Simulation summary

* Cd2MgSe2Te2Zn (space group Cm): DFT-r2SCAN calculated density 5.070 g cm⁻³, mean NN distance 2.599 Å, lattice parameter a 14.63 Å, b-axis length 4.368 Å, unit-cell parameter c 7.581 Å, conventional-cell β 100.2 degrees
* CaF6Rb2Zn (space group Fm-3m): DFT-r2SCAN calculated density 4.142 g cm⁻³, mean NN distance 2.258 Å, lattice parameter a 8.555 Å, average nearest-neighbor distance at the 6-coordinate Ca site 2.236 Å
* Au3Cu (space group Pm-3m), +2% biaxial strain in the (110) plane: DFT-r2SCAN calculated density 16.56 g cm⁻³, mean NN distance 2.773 Å, shortest Au–neighbor distance in the first coordination shell 2.773 Å, first-shell Au bond distance (max.) 2.893 Å, strain component in the direction normal to (110) -2.241 %
* Cu3VSe3Te (space group R3m): DFT-r2SCAN calculated density 5.541 g cm⁻³, mean NN distance 2.388 Å, lattice parameter a 8.096 Å, unit-cell parameter c 9.600 Å, average nearest-neighbor distance at the 10-coordinate V site 2.659 Å
* NiTi2V (space group P4/mmm): DFT-PBEsol calculated density 6.198 g cm⁻³, mean NN distance 2.609 Å, lattice parameter a 3.004 Å, unit-cell parameter c 6.096 Å, average nearest-neighbor distance at the 14-coordinate V site 2.794 Å
* Cd2MgTe6Zn3 (space group P3m1): DFT-r2SCAN calculated density 5.303 g cm⁻³, mean NN distance 2.709 Å, lattice parameter a 4.460 Å, unit-cell parameter c 22.01 Å, average nearest-neighbor distance at the 4-coordinate Te site 2.740 Å
* Ag2Pd3Sn2 (space group R3m): DFT-r2SCAN calculated density 10.01 g cm⁻³, mean NN distance 2.716 Å, lattice parameter a 4.503 Å, unit-cell parameter c 21.90 Å, average first-shell bond length around the Ag site 2.979 Å
* ORb2SSeZn2 (space group Cm): DFT-HSE06 calculated density 4.324 g cm⁻³, mean NN distance 2.358 Å, lattice parameter a 12.22 Å, b-axis length 4.024 Å, unit-cell parameter c 7.812 Å, conventional-cell β 121.0 degrees
* CHf2N3V2 (space group Pmm2): DFT-r2SCAN calculated density 10.00 g cm⁻³, mean NN distance 2.150 Å, lattice parameter a 3.088 Å, b-axis length 4.468 Å, unit-cell parameter c 6.173 Å, average nearest-neighbor distance at the 6-coordinate V site 2.174 Å
* Cs2MgSe6Y2Zn (space group Amm2): DFT-r2SCAN calculated density 4.464 g cm⁻³, mean NN distance 2.754 Å, lattice parameter a 11.09 Å, b-axis length 4.205 Å, unit-cell parameter c 16.07 Å, mean bond length at the Zn site for 4-fold coordination 2.501 Å
* BaCuGe (space group P63/mmc): DFT-r2SCAN calculated density 5.820 g cm⁻³, mean NN distance 2.805 Å, lattice parameter a 4.261 Å, unit-cell parameter c 9.928 Å, average nearest-neighbor distance at the 3-coordinate Cu site 2.460 Å
* zinc-blende CaTe: DFT-HSE06 calculated density 3.120 g cm⁻³, mean NN distance 3.072 Å, lattice parameter a 7.094 Å, average nearest-neighbor distance at the 4-coordinate Ca site 3.072 Å [experimental value: CaTe (B1, Fm-3m): density = 4.33 g/cm³]
* Au2Ga3InTi2 (space group Fmmm): DFT-r2SCAN calculated density 10.07 g cm⁻³, mean NN distance 2.833 Å, lattice parameter a 7.853 Å, b-axis length 8.170 Å, unit-cell parameter c 8.361 Å, mean bond length at the In site for 12-fold coordination 2.874 Å
* Fe6Sc2TaTi3 (space group I4mm): DFT-r2SCAN calculated density 7.627 g cm⁻³, mean NN distance 2.559 Å, lattice parameter a 4.235 Å, unit-cell parameter c 18.20 Å, mean bond length at the Ti site for 8-fold coordination 2.557 Å, mean bond length at the Ta site for 8-fold coordination 2.560 Å
* BePRb (space group P63/mmc): DFT-r2SCAN calculated density 3.094 g cm⁻³, mean NN distance 2.615 Å, lattice parameter a 3.760 Å, unit-cell parameter c 11.00 Å, average nearest-neighbor distance at the 18-coordinate Rb site 3.589 Å
* Hg3MgSe4 (space group R3m): DFT-r2SCAN calculated density 6.809 g cm⁻³, mean NN distance 2.640 Å, lattice parameter a 4.339 Å, unit-cell parameter c 42.26 Å, average nearest-neighbor distance at the 4-coordinate Mg site 2.600 Å